First-principles data

formula, space group, theory, unit-cell edge length a [Å], cell length c [Å], ρ [g/cm3], average nearest-neighbor distance [Å], shortest bond length from Cu to its first coordination sphere [Å], distance from Cu to its farthest first-shell neighbor [Å]
Cu2InGaS4, I-4, DFT (PBE), 5.471, 10.95, 4.456, 2.345, 2.318, 2.334